amorphous Ga-Zn-O with Ga:Zn = 1:5, O atom (bonded to 1 Ga and 2 Zn; 3.08 Å from the defect) at an O vacancy holding one H (charge -1; as H on metal; the missing O was bonded to 1 Ga and 3 Zn; nearest metals Ga at 1.7 Å, Zn at 1.8 Å, Zn at 2.3 Å, Zn at 2.6 Å and Zn at 3.1 Å); DFT-r2SCAN (remark: not checked against measurements; a learned potential made the glass; it may ionize in a larger cell; metals trap two of the electrons, and in HSE06 such forms are almost never as stable as charge +1; without the cell's charged background, about 0.2 eV higher per unit of positive charge; with the core hole its sign may differ); O 1s BE shift (initial state only) vs. mean O BE of the defect-free film -0.22 eV; initial-state O 1s core-level binding energy shift relative to the same atom in the defect-free structure 0.08 eV
HZO (Pc), (N_O + Y_Hf) complex, polar o-phase, (001) planes stacked Hf/Zr/Hf/Zr, q = +3, spin state S = 1/2, O site with a first shell of 2 Hf + 1 Zr at d_avg = 2.11 Å, local symmetry ~C1; r2SCAN on HSE06 geometries; N↑ − N↓ summed over all Hf atoms 0.01 electrons; N↑ − N↓ summed over all N atoms 0.52 electrons; N↑ − N↓ summed over all O atoms 0.43 electrons; N↑ − N↓ summed over all Y atoms 0.02 electrons; N↑ − N↓ summed over all Zr atoms 0.02 electrons
clean TiN(100), N atom (in C2H6N; bonded to 2 C, and to Ti of the surface) of the adsorbed product of the step Sn(NMe2)4 → Sn(NMe2)3* + NMe2*, adsorbed at a surface density of 0.86 × 10¹⁴ per cm²; RPBE ΔSCF on r2SCAN+rVV10 geometries (remark: its lab check passed, but had no case like this; the product may have lower forms; the hole is probably overscreened in this small cell); binding energy of the N 1s photoemission line (zero at the Fermi level, calibrated using one measured line) 397.90 eV; N 1s chemical shift referenced to the substrate's own N 1s line 0.69 eV
Co(0001) (clean surface), Ta atom (bonded to 5 Cl, and to 3 Co of the surface) of intact adsorbed TaCl5, adsorbed at a surface density of 1.19 × 10¹⁴ per cm²; r2SCAN+rVV10; length of the shortest tantalum–chlorine bond 2.36 Å; longest Ta–Cl bond length 2.57 Å; shortest Ta(adsorbate)–Co(surface) bond length 2.41 Å; maximum Ta–Co bond distance to the substrate 2.77 Å; height above the topmost non-hydrogen atom of the adsorbate-free surface 2.2 Å
hydroxylated alpha-Al₂O₃ (0001) carrying 15.3 × 10¹⁴ bridging OH/cm², band of the bend of OH bonded to two Al (the 2nd highest in wavenumber of 3 such; one mode per cell) at the reacting site after the step O-H* + O-Hf(OH)3* → (O)2Hf(OH)2* + H2O (earlier: HfCl4 binds at O-H and loses Cl as HCl, then H2O replaces the grafted group's Cl with OH, releasing HCl (three times)), supercell cross-section 1.4 nm²; r2SCAN+rVV10 (remark: such values missed their lab check in r2SCAN+rVV10; the product may have lower forms); vibrational frequency in the harmonic approximation 942 1/cm; harmonic frequency with H replaced by D 710 1/cm
GaN(101̄0) surface with every topmost Ga capped by one NH₂ and every topmost N by one H, F atom (no bond to the surface; accepting 3 H bonds from N) of reacted HF (split into F (with no bond to the surface) and H (on N)), adsorbed at a surface density of 1.01 × 10¹⁴ per cm²; HSE06 ΔSCF on r2SCAN+rVV10 geometries (remark: its lab check passed, but had no case like this; other products may be lower); binding energy Eb of the fluorine 1s level with respect to the vacuum level of the surface without adsorbates (calibrated to one measured line) 686.69 eV
cubic yttrium oxide, point defect Fe_Y, charge -2, spin 3/2, on the Y site with 6 O at a mean 2.28 Å, about C1 symmetry, nucleus: Fe with 3 O at 1.96 to 2.14 Å, part of the defect and with the most spin; DD-PBE0 on HSE06 geometries (remark: transition-metal guests' couplings missed their lab check; the orbital term is left out, and may be large); isotropic ⁵⁷Fe hyperfine coupling constant A_iso -37.1 MHz; axial component T of the ⁵⁷Fe hyperfine tensor (A∥ = a_iso + 2T) 6.68 MHz
sixth transition state in the aqueous cleavage of the Si-N bond of Si(CH3)(NH2)2-NHSiH3 (a cluster model of SiCN) by two HF, 3 further explicit waters, etchant at 1 mol/L, its parts already together, associative path; at this point: Si-N breaks; ωB97M-V/SMD//B3LYP-D4; Wiberg bond index of the Si–N bond to the leaving group 0.17; intrinsic atomic orbital (IAO) charge on the Si center 1.77 e; leaving-nitrogen IAO charge -0.97 e
amorphous SiO₂ with 4.1 nm⁻² Si-CH₃, one impact of a neutral 15 eV Ar atom, normal incidence, trajectory passing 0.98 Å from a H atom 1.2 Å above the top and 1.54 Å from a H atom 1.4 Å above the top, slab at 0 K, depth measured down from the host's highest atom, negative above it; r2SCAN molecular dynamics (remark: the total energy wasn't well conserved; one trajectory, not a mean; a learned potential made the glass); kinetic energy (KE) of the bombarding particle after 49.3 fs 3.25 eV; kinetic energy (KE) of the bombarding particle after 70.7 fs 0.91 eV; kinetic energy (KE) of the bombarding particle after 167.8 fs 1.69 eV; kinetic energy (KE) of the bombarding particle after 251.4 fs 1.59 eV; kinetic energy (KE) of the bombarding particle after 341.1 fs 0.62 eV; kinetic energy (KE) of the bombarding particle after 503.1 fs 0.10 eV
elementary step CH₄* → CH₃* + H* on CoAl(110) (Al/Co termination, Al(CH₃) precoverage 6.6 nm⁻²), cell cross-section 0.91 nm^2; harmonic transition-state theory on RPBE//rev-vdW-DF2 (remark: the barrier may be too high, as the path starts above the reactants' lowest state); 200 °C forward rate constant, log10(k/s⁻¹) -10.9; 300 °C forward rate constant, log10(k/s⁻¹) -7.2; 400 °C forward rate constant, log10(k/s⁻¹) -4.7; log10(reaction probability per collision from the gas) at 300 °C, site blocking by the layer ignored -20.2
thermal (plasma-free) ALD of W on W(110), WCl₆ + NH₃ chemistry, doses: 10 Pa for 2 s then 100 Pa for 10 s, with 5 s purges; a mean-field microkinetic model on RPBE//rev-vdW-DF2 (worse than guessing on published processes) (remark: this model missed its lab check; saturation is unsure, as dense layers rebuild the surface; no growth of W; that may be false, as this functional puts deposition too far uphill); net W loading per cycle at T = 300 °C 0.00 atoms/nm²
O diffusion along the Σ9 (221)[1-10] symmetric tilt grain boundary in fcc Cu; RPBE (remark: the same calculation in r2SCAN missed its lab check); diffusion activation energy along [11̄0], including any defect formation 0.09 eV; diffusion activation energy along [114̄], including any defect formation 0.81 eV; activation energy in the easiest direction minus the bulk value -0.38 eV; Qgb,min − Q_bulk + E_seg -1.13 eV
amorphous In-Zn oxide (In:Zn = 5:1), O atom (bonded to 3 In and 1 Zn; 3.14 Å from the defect) at interstitial H (charge +1; as a hydroxyl; nearest metals Zn at 2.4 Å, In at 2.6 Å, In at 2.7 Å, In at 2.8 Å and Zn at 2.8 Å); LAK on r2SCAN geometries (remark: such values missed their lab check; a learned potential made the glass); nuclear quadrupole coupling constant C_Q of ¹⁷O 2.24 MHz
amorphous mixed oxide of indium, gallium and zinc in the atomic proportions 4:2:3, O atom (bonded to 3 In and 1 Zn; 2.92 Å from the defect) at an O vacancy (charge +2; the missing O was bonded to 4 In; nearest metals In at 2.3 Å, In at 2.5 Å, In at 2.6 Å, Zn at 3.2 Å and In at 3.4 Å); DFT-r2SCAN (remark: not checked against measurements; a learned potential made the glass; without the cell's charged background, about 0.2 eV higher per unit of positive charge; with the core hole its sign may differ); O 1s BE shift (initial state only) vs. mean O BE of the defect-free film -0.02 eV; initial-state O 1s core-level binding energy shift relative to the same atom in the defect-free structure 0.18 eV
clean In₀.₅Ga₀.₅As(110) surface, etch step *AsH2 + *AsH → *As + AsH3(g) (AsH3 forming from AsH2 and a neighbouring AsH; once the site has reacted with 3 HBr), supercell cross-section 1.46 nm²; HSE06-D3(BJ)//r2SCAN+rVV10 (remark: not checked against measurements; a higher saddle may lie on the way; the alloy is an ordered stand-in; the initial surface may have a lower form; the product's form varies between like surfaces); transition-state energy relative to the adsorbed products 0.92 eV
hydroxylated (1̄11)-oriented monoclinic HfO₂ surface with 2.3 × 10¹⁴ terminal and 2.3 × 10¹⁴ bridging OH per cm², band of the symmetric W-F stretch of F bonded to W (one mode per cell) at the reacting site after the step O-H* + WF6 → O-WF5* + HF, supercell cross-section 1.3 nm²; DFT-PBEsol (remark: not checked against measurements; other bonds also changed, which the equation doesn't show; the product may have lower forms); infrared intensity I⊥ (per cell, field perpendicular to the surface plane) 55 km/mol
MoI₄* → MoI₃* + I* on Mo(110) precovered with 7.1 CH₃/nm², cell cross-section 1.12 nm^2; rev-vdW-DF2 (remark: the layer rearranges into a higher form than its reference, and a lower one may exist); TS Mo···I distance (bond cleavage) 3.40 Å; abs(ν_imag) at the TS, rigid slab 16 1/cm; transition-state net Bader charge of the adsorbate -0.92 e; ZPE difference between transition state and initial state -0.01 eV
Ru(0001) (clean), band of the antisymmetric deformation of CH3 bonded to Si (mixed with the antisymmetric deformation of CH3 bonded to Ru and Si; 2 modes per cell) at the reacting site before the step Cl* + SiMe3* → SiMe3Cl (earlier: SiMe3Cl dissociates at its bond to Cl), supercell cross-section 1.0 nm²; rev-vdW-DF2 (remark: not checked against measurements); infrared intensity I⊥ (per cell, field perpendicular to the surface plane) 0.4 km/mol
wurtzite aluminum nitride, (Ga_Al + Y_Al) complex, charge +1, spin 1/2, about C1 symmetry, nucleus: N with 3 Al at 1.88 to 1.90 Å and 1 Ga at 1.90 Å, 2.85 Å from the atom with the most spin; DFT-HSE06; ¹⁴N HFC principal value Aii (lowest in magnitude) -1.31 MHz; ¹⁴N principal hyperfine coupling constant (middle by magnitude) -1.35 MHz; largest-magnitude principal value of the ¹⁴N hyperfine tensor 11.3 MHz; core-polarization contribution to the ¹⁴N isotropic hyperfine coupling constant -4.11 MHz
Rh(CH₂CHCH₂)₃ on the (111) surface of rhodium precovered with 5.1 hydrogen atoms per nm², cell cross-section 1.57 nm^2; r2SCAN+rVV10//rev-vdW-DF2 (remark: the same calculation in rev-vdW-DF2 missed its lab check on clean surfaces; the slab's lower magnetic state isn't used); Ead (negative = bound) -2.20 eV
IrH(PF₃)₄* dissociation into IrH(PF₃)₃* and PF₃* on O-precovered Ir(111) (5.0 O/nm²), cell cross-section 1.61 nm^2; optB88-vdW//rev-vdW-DF2 (remark: the same calculation in rev-vdW-DF2 missed its lab check on clean surfaces' barriers; the saddle is mainly another motion than the bond's breaking); ETS − EIS, with the adsorbed reactant as initial state 0.89 eV
diamond cubic Si (Fd-3m), Sn on Si's site next to interstitial Co, charge +1, spin 1, about C2v symmetry, nucleus: Si with 4 Si at 2.35 to 2.39 Å and 1 Co at 2.76 Å, 2.76 Å from the atom with the most spin, mean of 4 alike; r2SCAN on HSE06 geometries (remark: the isotropic part lacks core polarization); isotropic ²⁹Si hyperfine parameter A_iso -7.44 MHz; ²⁹Si anisotropic hyperfine parameter b (with A∥ = a + 2b) -1.23 MHz
hexacoordinate site on the (100) face of ScF₃, ligand transfer F* + TiCl4 → Cl* + TiFCl3, which hands Cl to a top Sc atom (originally bonded to 6 F), 1.62 nm^2 surface supercell; HSE06-D3(BJ)//r2SCAN+rVV10 (remark: r2SCAN+rVV10 missed its lab check on barriers; a higher saddle may lie on the way; a lower path may exist); Ea from the adsorbed state 0.74 eV; energy of the TS referenced to the separated reactants -0.87 eV; ETS − E_products(ads) 0.03 eV
pristine bixbyite-type In₂O₃(111), surface O atom (bonded to 2 In, and to N of the adsorbate; 0.1 Å below the adsorbate-free surface's top heavy atom) beside reacted NF3 (split into NO (with O from the slab, on O) and 3 × F (on In)), adsorbed at a surface density of 0.56 × 10¹⁴ per cm²; PBEsol ΔSCF on r2SCAN+rVV10 geometries (remark: its lab check passed, but had no case like this; other products may be lower; less sure, as electrons probably drifted into a level that the hole pulls down); binding energy Eb of the oxygen 1s level with respect to the vacuum level of the surface without adsorbates (calibrated to one measured line) 537.38 eV; O 1s chemical shift referenced to the substrate's own O 1s line 2.27 eV